First-principles data

We ran r2SCAN on Ti2Pd3Pt3 [R-3m, rhombohedral] and found that its volume is 14.9 Å³/atom.

We ran r2SCAN+rVV10 on ZrTi3C2F4 [Pm] and found that its volume is 11.6 Å³/atom.

We ran r2SCAN on CeTiO4 [P21/c] and found that its volume is 12.0 Å³/atom.

We ran r2SCAN on PtGa [Pnma, orthorhombic] and found that its volume is 16.7 Å³/atom.

We ran PBEsol on ZnSi5P4 [I4/m, tetragonal] and found that its volume is 15.2 Å³/atom.

We ran r2SCAN+rVV10 on Sc3S4 [Pm-3m, cubic] and found that its volume is 19.4 Å³/atom.

When Ta2CoSi2 [P4/mbm, tetragonal] is calculated with PBE, the volume is 14.3 Å³/atom.

When Sc3N2S [P-3m1, trigonal] is calculated with r2SCAN, the volume is 13.3 Å³/atom.